Simulation summary

Compound; Space group; System; Method; Remark; Net magnetic moment [μB/atom]
CoNiC2O6; R-3; -0.8% biaxial strain in the (10-10) plane; PBE; -; 0.10
rock-salt NiO; -; ε_biax = +1% in the (001) plane; PBEsol; not the ground state; 0.57
MnFe5Sn2Ge2; Cm; +1% uniaxial strain along [100]; PBE; -; 1.11
Fe7Pd; No. 65; +2% axial strain along [100] at fixed cross-section; PBEsol; -; 2.23
Co2Pd; P-3m1; -3% biaxial strain in the (0001) plane; r2SCAN; -; 1.32
V3ZrSe6Te2; No. 6; cell parameters taken from Hf3ZrSe6Te2; LDA; -; 0.31
VCr2O6; P-421m; -; r2SCAN; -; 0.56
MnFePt2; No. 47; -; optB86b-vdW; -; 0.00
TiVO4; P-421m; -3% uniaxial strain along [001]; PBEsol; -; 0.17
RhCu; No. 187; -; LDA; -; 0.08
CoCu2; No. 164; -; WC; -; 0.48
Pb2FeMoO6; No. 12; -; PBE+U; -; 0.40